DFT results

| Formula | Space group | System | Functional | Energy of a vacancy of the least electronegative element [eV] | Change of the net moment by a vacancy [μB] |
|---|---|---|---|---|---|
| BaAuSi | P213 | neutral Ba vacancy | r2SCAN | 2.89 | 0.00 |